formula	theory	remark	migration energy of the Mg–vacancy pair on Cu sites [eV]
migration of Mg atoms through the bulk copper lattice	r2SCAN+rVV10	the same calculation in r2SCAN missed its lab check	0.80